{"compound": "cobalt aluminide (CoAl)", "space_group": "Pm-3m", "system": "bound Cl–vacancy pair, with the vacancy on the Co site,, Cl with 8 Al and 5 Co neighbors", "method": "r2SCAN", "remark": "run without spin, though r2SCAN would give the crystal moments", "lowest of the three local vibrational mode energies of Cl (host atoms fixed) [meV]": 21, "ħω_2 of Cl in the frozen host (ω1 ≤ ω2 ≤ ω3) [meV]": 23, "ħω_max of the three Cl modes (fixed host) [meV]": 23}
{"compound": "gas-phase electron-impact dissociative ionization ScCl3(NH3) + e⁻ → NH3⁺ + ScCl3 + 2e⁻", "method": "CCSD(T)//ωB97X-D3(BJ)", "remark": "not checked against measurements", "Eth (thermochemical, 0 K) [eV]": 11.79}
{"compound": "bare NiSi (010) substrate (Pnma axes, b < a, c)", "system": "surface Ni atom (bonded to 4 Si, and to N of the adsorbate; 0.3 Å above the adsorbate-free surface's top heavy atom) beside intact adsorbed N2, 0.89 nm⁻² coverage", "method": "PBEsol ΔSCF on r2SCAN+rVV10 geometries", "remark": "its lab check passed, but had no case like this; the thin slab distorts; the surface is metastable, as it has a lower form", "Ni 2p3/2 binding energy shift relative to the substrate peak [eV]": -0.46}
{"compound": "tetragonal barium titanate", "space_group": "P4mm", "system": "Mo at the Ti position (Mo_{Ti})", "method": "HSE06", "remark": "the perfect host is probably unstable at 0 K", "zero-phonon line for hole capture in charge state +1 [eV]": 2.38, "lattice relaxation energy for hole capture by the +1 charge state [eV]": 1.14, "mean energy of the phonons coupled to hole capture by a centre of charge +1 [meV]": 77, "lower-bound estimate of the Huang–Rhys parameter S for hole trapping in charge state +1": 14.7, "classical activation energy for non-radiative capture of a hole by the defect with charge +1 [eV]": 0.34, "emission maximum assuming radiative hole capture by a center of charge +1 [eV]": 1.24}
{"compound": "Pca2₁ Hf0.5Zr0.5O2 with 6.25% Gd on cation sites, compensated by vacancies on 1.56% of O sites", "system": "(111) thin film under -3% biaxial strain, one quasirandom Hf15Zr15Gd2O63 supercell", "method": "PBEsol", "remark": "not checked against measurements", "lattice parameter a [Å]": 5.185, "unit-cell dimension along the b axis [Å]": 5.009, "lattice constant c [Å]": 5.061}
{"compound": "In-on-Al substitutional defect near the amorphous Al2O3/amorphous InGaZnO4 heterointerface", "system": "0.8 Å from interface 1 in a-Al2O3, coordinated by 4 O", "method": "r2SCAN", "remark": "one site in one model; shallow levels aren't counted", "equilibrium charge state over the entire bandgap of amorphous InGaZnO4 [e]": 0.00}
{"compound": "3C-silicon carbide", "system": "Pd at the C position (Pd_{C}), charge +2, defect conc. 1E20 cm-3, w/o free-carrier scattering", "method": "PBEsol (partly with r2SCAN force constants) + T-matrix and Boltzmann transport", "remark": "the same calculation in r2SCAN missed its lab check on dopants that give free carriers; from a small supercell, whose images affect the defect strongly", "mean rate of pure mass-difference scattering of phonons by defects at 2 THz [ns⁻¹]": 1.1, "mean rate of pure mass-difference scattering of phonons by defects at 3 THz [ns⁻¹]": 9.1, "mean rate of pure mass-difference scattering of phonons by defects at 4 THz [ns⁻¹]": 69, "mean rate of pure mass-difference scattering of phonons by defects at 6 THz [ns⁻¹]": 260, "mean rate of pure mass-difference scattering of phonons by defects at 8 THz [ns⁻¹]": 79, "mean rate of pure mass-difference scattering of phonons by defects at 12 THz [ns⁻¹]": 83}
{"compound": "scandium monosilicide (ScSi)", "space_group": "Cmcm", "system": "(111) surface, outer planes as cut: Sc/Si/Si/Sc at depths of 0.0/0.1/1.9/2.0 Å, axes: 4.0 × 9.9 × 3.7 Å", "method": "rev-vdW-DF2", "remark": "not checked against measurements", "surface formation energy [J/m2]": 2.04}
{"compound": "(212) twin boundary in rutile SnO2", "method": "PBEsol", "remark": "not checked against measurements", "γGB [J/m2]": 1.211}
{"compound": "O in place of one Nb atom 0.7 Å below the Si-terminated NbSi2(10-12) surface", "system": "O relaxes off the site", "method": "r2SCAN+rVV10 on rescaled rev-vdW-DF2 geometries", "remark": "the same calculation in rev-vdW-DF2 missed its lab check on pure metals; a host atom moved far off its site; metastable, as the impurity lies lower away from the site", "substitution energy of O for Nb (O referenced to gas-phase H2O minus H2, Nb to solid Nb) [eV]": 1.87, "impurity segregation energy, E(this site) − E(same site type 4.1 Å deep) [eV]": -2.49}
{"compound": "Ca/Sn co-substituted wurtzite GaN with cation-site fractions of 12.5% Ca and 12.5% Sn", "system": "cell and ions relaxed to zero stress, single Ga36Ca6Sn6N48 SQS cell", "method": "r2SCAN+rVV10", "remark": "not checked against measurements", "open-circuit longitudinal sound velocity along the c axis [km s⁻¹]": 7.14}
{"compound": "Ta(NMe2)5 adsorbed on TiN(111), with a full layer of O in the places of the next N, and H on one O in three", "system": "undissociated, 0.62 molecules/nm²", "method": "rev-vdW-DF2", "remark": "not checked against measurements; an idealized termination; at best metastable, as a reacted form is lower in r2SCAN+rVV10", "ΔE_ads (negative means binding) [eV]": -0.81}
{"compound": "amorphous InGaZnO4 quenched at 3 K/ps", "system": "In atom (bonded to 4 O; to 5 O without the defect; 2.42 Å from the defect) at an O vacancy (charge 0; the missing O was bonded to 1 In, 1 Ga and 2 Zn; nearest metals Zn at 1.7 Å, Ga at 1.8 Å, Zn at 2.3 Å, In at 2.4 Å and Zn at 2.9 Å)", "method": "r2SCAN", "remark": "not checked against measurements; a learned potential made the glass; with the core hole its sign may differ", "initial-state In 1s core-level binding energy shift relative to the In average in the defect-free film [eV]": 0.44, "initial-state contribution to the In 1s binding energy shift, referenced to the same atom with no defect present [eV]": 0.67}
{"compound": "amorphous Ga-Zn oxide (Ga:Zn = 1:5)", "system": "O atom (bonded to 2 Ga and 2 Zn; 2.63 Å from the defect) at interstitial H (charge -1; as H on metal; nearest metals Ga at 1.6 Å, Zn at 2.0 Å, Zn at 2.8 Å, Zn at 2.9 Å and Zn at 3.1 Å)", "method": "HSE06 on r2SCAN geometries", "remark": "such values missed their lab check; a learned potential made the glass; usually not the lowest form at this charge; includes a lasting rearrangement of the glass", "¹⁷O QCC (C_Q) [MHz]": -2.89}
{"compound": "180° domain wall on the (21-30) plane in wurtzite AlP", "system": "kinked IDB*, kink spacing 2½ cells, migrating by kink motion, +3% biaxial strain perpendicular to the polar axis", "method": "LDA on r2SCAN+rVV10 geometries", "remark": "not checked against measurements", "domain wall formation energy (DWE) [mJ/m²]": 188.6, "Peierls barrier of the domain wall per unit area [mJ/m²]": 131.7}
{"compound": "the gas-phase ion-pair formation e⁻ + BClI2 → BI2⁺ + Cl⁻ + e⁻", "method": "PBE0-D3(BJ)//ωB97X-D3(BJ)", "remark": "not checked against measurements", "Eth (thermochemical, 0 K) [eV]": 8.26}
{"compound": "SiHOH(a) → SiOH(a) + H(a) on the Si-terminated (112) face of the tetragonal polymorph of MoSi2", "method": "r2SCAN+rVV10//rev-vdW-DF2", "remark": "not checked against measurements; the surface itself rearranges", "ΔEr (each adsorbed species calculated separately) [eV]": -0.23}
{"compound": "Ru on Ta's site in amorphous Ta50N32O18", "system": "mean over sites", "method": "r2SCAN", "remark": "not checked against measurements; a learned potential made the glass; some hops differ from the host atom's; sites were chosen for an easy hop of the host's atom", "defect-pair binding energy with a neighbouring V_Ta (positive: attractive, negative: repulsive) [eV]": -0.32}
{"compound": "antipolar orthorhombic (Pbca) Hf0.5Zr0.5O2 doped with 6.25 cat.% Ti", "system": "epitaxially strained to the (001) plane of the polar phase at -3% biaxial strain, in its own lowest-energy orientation, single Hf15Zr15Ti2O64 SQS", "method": "PBEsol", "remark": "not checked against measurements", "calculated energy gap (counting any defect levels) [eV]": 3.08}
{"compound": "wurtzite zinc oxide", "space_group": "P6_3mc", "system": "Al at the Zn position (Al_{Zn}), q = +1", "method": "r2SCAN", "radial distance R of the 4 nearest O atoms from Al [Å]": 1.79, "Al–O bond-stretching force constant (4 nearest O neighbours) [eV/Å²]": 11.9}
{"compound": "[HfF2(OH)4]²⁻(aq) + HF(aq) ⇌ [HfF3(OH)3]²⁻(aq) + H2O", "method": "ωB97M-V/SMD//B3LYP-D4 with 12 explicit outer waters plus a DLPNO-CCSD(T) correction found without them", "remark": "not checked against measurements, and ωB97M-V/SMD's mean absolute error on binding constants is 1.8 log units", "log K at 25 °C": 8.7}
{"compound": "a-SiO2 with a surface OH coverage of 4.1 per nm²", "system": "reaction O-H* + Hf(NMe2)4 → O-Hf(NMe2)3* + HNMe2 (Hf(NMe2)4 = tetrakis(dimethylamido)hafnium) at a full inhibitor layer of trimethoxy(phenyl)silane (bound by SiPh(OMe)3 + H* → SiC8H11O2* + CH4O; 2.1 per nm²), 10 Pa gas pressure, 1.45 nm² cell", "method": "transition-state theory on ωB97M-V//r2SCAN+rVV10", "remark": "not checked against measurements; one patch of a glass that a learned potential made; the slab has a lower form; the top may be a constrained point on the way into the layer; with estimated vibrations", "log10 of the net turnover frequency in s⁻¹ at 150 °C, neglecting competing reactions": -2.0, "log10 of the net turnover frequency in s⁻¹ at 250 °C, neglecting competing reactions": -3.0, "log10 of the net turnover frequency in s⁻¹ at 350 °C, neglecting competing reactions": -3.6}
{"compound": "Zr-substituted rutile TiO2 (1 Zr_Ti per 8-f.u. cell)", "system": "(110) film coherently strained to MoO2, space group Cm", "method": "HSE06 on r2SCAN+rVV10 geometries", "remark": "not checked against measurements; for one orientation of the dopants", "calculated energy gap [eV]": 3.68}
{"compound": "[Ge(C2O4)(OH)4]2- (solvent: water)", "system": "octahedral, singlet, ligand bound by 2 carboxyl O; ligand, in any protonation state: oxalate", "method": "ωB97M-V/SMD//B3LYP-D4 with no outer waters", "Wiberg index of the germanium–carboxyl oxygen bond": 0.37, "bond order between germanium and coordinated OH⁻ from Wiberg analysis": 0.61}
{"compound": "gaseous ZrHCl", "system": "name: chlorohydridozirconium", "method": "ωB97X-D3(BJ)", "net atomic charge of zirconium in the Hirshfeld scheme [e]": 0.45, "net atomic charge of hydrogen in the Hirshfeld scheme [e]": -0.21, "net atomic charge of chlorine in the Hirshfeld scheme [e]": -0.24, "net Hirshfeld spin population at the Zr site": 1.95, "net Hirshfeld spin population at the H site": 0.01, "net Hirshfeld spin population at the Cl site": 0.04}
{"compound": "reaction Ru(tmm)(CO)3* → Ru(CO)3* + tmm* on Ru(0001) precovered with 3.8 NH per nm²", "system": "1.59 nm² cell, tmm: trimethylenemethane", "method": "optB88-vdW//rev-vdW-DF2", "remark": "the same calculation in rev-vdW-DF2 missed its lab check on clean surfaces' barriers; the barrier may be too high, as the path starts above the reactants' lowest state; DFT didn't follow the whole path; the clean surface's value is doubtful", "TS energy shift, covered minus clean surface, gas-referenced [eV]": 0.89}
{"compound": "tetragonal (P42/nmc) phase of ZrO2 doped with Ga on 6.25% of cation sites, with 1.56% of the O sites vacant for charge compensation", "system": "epitaxially strained to the (111) plane of the polar phase at 0% biaxial strain, in its own lowest-energy orientation, single Zr30Ga2O63 SQS", "method": "r2SCAN+rVV10", "Ga effective coordination number": 4.0, "mean bond length at Ga sites [Å]": 1.896, "Zr effective coordination number": 6.5, "mean bond length at Zr sites [Å]": 2.147, "O effective coordination number": 3.2, "mean bond length at O sites [Å]": 2.128}
{"compound": "W at the Σ5 (310)[001] symmetric tilt grain boundary in fcc Ir", "system": "substituting for Ir, 1.07 solute atoms per nm²", "method": "LAK + Landauer transport", "remark": "the same calculation in r2SCAN missed its lab check on pure metals' clean boundaries; may not be converged", "ΔRA relative to the clean boundary [fΩ m²]": 0.046, "AR [fΩ m²]": 0.865, "electron reflection coefficient R (mean) [%]": 63.5, "Landauer G/A [×10¹⁵ S/m²]": 0.7342}
{"compound": "reaction Sb(NH2)(g) + e⁻ → Sb⁻(g) + NH2(g)", "method": "PBE0-D3(BJ)//ωB97X-D3(BJ)", "remark": "not checked against measurements; a ground state's spin is unsure", "Eth (thermochemical, 0 K) [eV]": 1.30}
{"compound": "monoclinic (P21/c) HfO2 with C on 3.12% of the cation sites", "system": "stress-free, one quasi-random Hf31CO64 cell", "method": "HSE06", "⟨ε^S⟩, static relative permittivity": 16.4, "smallest eigenvalue of the static εr tensor at zero strain change": 14.3, "middle principal static relative permittivity at fixed strain": 16.9, "highest principal static relative permittivity at constant strain": 17.9}
{"compound": "Ce-substituted rutile TiO2 (4 Ce_Ti per 8-f.u. cell)", "system": "one quasi-random cell, stress-free, space group P1, the ideal rutile cell's axes a ≤ b, single domain at 0 K and fixed strain", "method": "PBEsol", "remark": "the same calculation in r2SCAN+rVV10 missed its lab check; the rutile cell is partly reconstructed; the cell is polar, so this may be a frozen ferroelectric's response; undoped rutile TiO2 comes out much too soft", "average static dielectric constant": 35.9, "static dielectric tensor component εaa": 33.2, "static relative permittivity along the b axis": 33.9, "static εr along c": 40.5}
{"compound": "clean Mo(110) vs. a-Si3N4 bearing 4.3 NH2/nm² and 4.3 NH/nm²", "system": "initial uptake of bis(cyclopentadienyl)dihydridomolybdenum after the inhibitor acetylacetone (enol) (100 Pa; a full layer wherever it stays), precursor partial pressure 10 Pa", "method": "transition-state theory on rev-vdW-DF2//r2SCAN+rVV10 (no better than guessing on published processes)", "remark": "this method missed its lab check on sticking probabilities; first steps on ideal surfaces, not a film's selectivity; one patch of a glass that a learned potential made; the slab has a lower form; this approach missed its lab check on selectivity; uptake on Mo(110) may be too high", "log10 uptake rate on Mo(110) minus log10 uptake rate on Si3N4 at 150 °C": -20.8, "log10 uptake rate on Mo(110) minus log10 uptake rate on Si3N4 at 250 °C": -16.8, "log10 uptake rate on Mo(110) minus log10 uptake rate on Si3N4 at 350 °C": -14.0}